Simulation summary

| crystal | space group | theory | remark | hole mass (harmonic mean over directions) [m_e] |
|---|---|---|---|---|
| TlGa3Al2Sb6 | P3m1 | HSE06 | doubtful: the gap is so narrow that the bands may be inverted | 0.091 |
| AuLuTe₂ | R3̄m, No. 166 | OFR2 | - | 0.290 |
| Cs2KInCl4 | P2/m | LDA | doubtful | 1.060 |
| NaLiTa2S4 | P-3m1 | TPSS | - | 0.622 |